OH-terminated disordered RuO2 layer on Ru(0001) at 3.8 OH/nm², modelling native ruthenium oxide, dimethylbis(methylcyclopentadienyl)hafnium adsorbed, lateral cell area: 1.57 nm²; transition-state theory on rev-vdW-DF2//r2SCAN+rVV10 (remark: not checked against measurements; its electronic state is in doubt; one patch of a glass that a learned potential made); Arrhenius activation energy for molecular desorption (250 °C) 0.95 eV; 150 °C rate constant for desorption as the intact molecule, as log10(k/s⁻¹) 8.2; 250 °C rate constant for desorption as the intact molecule, as log10(k/s⁻¹) 10.4; 350 °C rate constant for desorption as the intact molecule, as log10(k/s⁻¹) 11.9; 450 °C rate constant for desorption as the intact molecule, as log10(k/s⁻¹) 12.9
amorphous Al2O3 with 7.2 OH/nm², trimethylindium adsorbed on a full inhibitor layer of (dimethylamino)trimethylsilane (bound by SiMe3(NMe2) + H* → SiC3H9* + C2H7N; 2.7 per nm²), lateral cell area: 1.11 nm²; transition-state theory on rev-vdW-DF2//r2SCAN+rVV10 (remark: not checked against measurements; one patch of a glass that a learned potential made; the slab has a lower form; with estimated vibrations); Arrhenius activation energy for molecular desorption (250 °C) 0.49 eV; 150 °C rate constant for desorption as the intact molecule, as log10(k/s⁻¹) 10.5; 250 °C rate constant for desorption as the intact molecule, as log10(k/s⁻¹) 11.6; 350 °C rate constant for desorption as the intact molecule, as log10(k/s⁻¹) 12.4
pristine TiN(100), Mo(CO)6 adsorbed on a full inhibitor layer of butyltrihydroxysilane (bound by Si(nBu)(OH)3 → SiC4H11O3* + ½ H2; 5.6 per nm²), less one molecule per cell,, lateral cell area: 1.78 nm²; transition-state theory on optB88-vdW//r2SCAN+rVV10 (remark: not checked against measurements; its electronic state is in doubt; with estimated vibrations); Arrhenius activation energy for molecular desorption (250 °C) 0.69 eV; 150 °C rate constant for desorption as the intact molecule, as log10(k/s⁻¹) 8.2; 250 °C rate constant for desorption as the intact molecule, as log10(k/s⁻¹) 9.8; 350 °C rate constant for desorption as the intact molecule, as log10(k/s⁻¹) 10.8
pristine Ru(0001), bis(cyclopentadienyl)cobalt adsorbed on a full inhibitor layer of bis(dimethylamino)dimethylsilane (bound by SiMe2(NMe2)2 → SiC6H17N2* + ½ H2; 1.9 per nm²), lateral cell area: 1.57 nm²; transition-state theory on rev-vdW-DF2//r2SCAN+rVV10 (remark: not checked against measurements; with estimated vibrations); Arrhenius activation energy for molecular desorption (250 °C) 0.53 eV; 150 °C rate constant for desorption as the intact molecule, as log10(k/s⁻¹) 10.2; 250 °C rate constant for desorption as the intact molecule, as log10(k/s⁻¹) 11.4; 350 °C rate constant for desorption as the intact molecule, as log10(k/s⁻¹) 12.2
hydroxylated monoclinic HfO2(-111), with 2.3 terminal OH and 2.3 bridging OH per nm², (cyclopentadienyl)tris(dimethylamido)hafnium adsorbed, 1.31 nm² cell; transition-state theory on ωB97M-V//r2SCAN+rVV10 (remark: not checked against measurements); Arrhenius activation energy for molecular desorption (250 °C) 1.47 eV; 150 °C rate constant for desorption as the intact molecule, as log10(k/s⁻¹) 4.5; 250 °C rate constant for desorption as the intact molecule, as log10(k/s⁻¹) 7.9; 350 °C rate constant for desorption as the intact molecule, as log10(k/s⁻¹) 10.1; 450 °C rate constant for desorption as the intact molecule, as log10(k/s⁻¹) 11.8
pristine Cu(111), tricarbonyl(trimethylenemethane)ruthenium adsorbed, lateral cell area: 0.88 nm²; transition-state theory on r2SCAN+rVV10 (remark: a lower, reacted state exists); Arrhenius activation energy for molecular desorption (250 °C) 0.67 eV; log10 of the pre-exponential factor for molecular desorption in s⁻¹ at 250 °C 18.4; 150 °C rate constant for desorption as the intact molecule, as log10(k/s⁻¹) 10.4; 250 °C rate constant for desorption as the intact molecule, as log10(k/s⁻¹) 11.9; 350 °C rate constant for desorption as the intact molecule, as log10(k/s⁻¹) 12.9
Mo(110), with half a layer of O in threefold hollows (2×1), bis(ethylcyclopentadienyl)ruthenium adsorbed on a full inhibitor layer of aniline (bound by aniline → C6H6N* + ½ H2; 3.9 per nm²), 1.82 nm² cell; transition-state theory on r2SCAN+rVV10 (remark: not checked against measurements; with estimated vibrations); Arrhenius activation energy for molecular desorption (250 °C) 0.59 eV; log10 of the pre-exponential factor for molecular desorption in s⁻¹ at 250 °C 18.2; 150 °C rate constant for desorption as the intact molecule, as log10(k/s⁻¹) 11.2; 250 °C rate constant for desorption as the intact molecule, as log10(k/s⁻¹) 12.5
amorphous SiO2 with 4.1 OH/nm², MoCl5 adsorbed on a full inhibitor layer of (dimethylamino)dimethyl(octyl)silane (bound by SiMe2(nOct)(NMe2) + H* → SiC10H23* + C2H7N; 2.8 per nm²), lateral cell area: 1.45 nm²; transition-state theory on rev-vdW-DF2//r2SCAN+rVV10 (remark: not checked against measurements; one patch of a glass that a learned potential made; the slab has a lower form; with estimated vibrations); Arrhenius activation energy for molecular desorption (400 °C) 0.65 eV; 250 °C rate constant for desorption as the intact molecule, as log10(k/s⁻¹) 10.2; 400 °C rate constant for desorption as the intact molecule, as log10(k/s⁻¹) 11.6; 550 °C rate constant for desorption as the intact molecule, as log10(k/s⁻¹) 12.5
amorphous MoO3 with 4.1 OH per nm² (a model of molybdenum's native oxide), carrying the product of O-H* + Mo(NtBu)2(NMe2)2 → O-Mo(NtBu)2(NMe2)* + HNMe2, H2 adsorbed, lateral cell area: 1.46 nm²; transition-state theory on rev-vdW-DF2//r2SCAN+rVV10 (remark: not checked against measurements; one patch of a glass that a learned potential made); Arrhenius activation energy for molecular desorption (250 °C) 0.01 eV; 150 °C rate constant for desorption as the intact molecule, as log10(k/s⁻¹) 12.9; 250 °C rate constant for desorption as the intact molecule, as log10(k/s⁻¹) 12.9; 350 °C rate constant for desorption as the intact molecule, as log10(k/s⁻¹) 12.9; 450 °C rate constant for desorption as the intact molecule, as log10(k/s⁻¹) 12.9
pristine W(110), tetrakis(dimethylamido)hafnium adsorbed on a full inhibitor layer of phenol (bound by phenol → C6H5O* + ½ H2; 2.7 per nm²), less one molecule per cell,, lateral cell area: 1.48 nm²; transition-state theory on r2SCAN+rVV10 (remark: not checked against measurements; its electronic state is in doubt; with estimated vibrations); Arrhenius activation energy for molecular desorption (250 °C) 0.99 eV; log10 of the pre-exponential factor for molecular desorption in s⁻¹ at 250 °C 19.1; 150 °C rate constant for desorption as the intact molecule, as log10(k/s⁻¹) 7.3; 250 °C rate constant for desorption as the intact molecule, as log10(k/s⁻¹) 9.6; 350 °C rate constant for desorption as the intact molecule, as log10(k/s⁻¹) 11.1
hydroxylated m-ZrO2(-111), bridging OH coverage 4.5 nm⁻², MoO2Cl2 adsorbed on a full inhibitor layer of butanethiol (bound by BuSH + OH* → C4H9S* + H2O; 3.0 per nm²), lateral cell area: 1.33 nm²; transition-state theory on optB88-vdW//r2SCAN+rVV10 (remark: not checked against measurements; with estimated vibrations); Arrhenius activation energy for molecular desorption (400 °C) 1.96 eV; 250 °C rate constant for desorption as the intact molecule, as log10(k/s⁻¹) -0.2; 400 °C rate constant for desorption as the intact molecule, as log10(k/s⁻¹) 4.0; 550 °C rate constant for desorption as the intact molecule, as log10(k/s⁻¹) 6.7
bare Co(0001), bis(cyclopentadienyl)cobalt adsorbed on a full inhibitor layer of acetic acid (bound by AcOH → C2H3O2* + ½ H2; 6.8 per nm²), less one molecule per cell,, 1.47 nm² cell; transition-state theory on rev-vdW-DF2//r2SCAN+rVV10 (remark: not checked against measurements; its electronic state is in doubt; the inhibitors move aside, over an unknown barrier; with estimated vibrations); Arrhenius activation energy for molecular desorption (250 °C) 0.58 eV; 150 °C rate constant for desorption as the intact molecule, as log10(k/s⁻¹) 9.5; 250 °C rate constant for desorption as the intact molecule, as log10(k/s⁻¹) 10.8; 350 °C rate constant for desorption as the intact molecule, as log10(k/s⁻¹) 11.7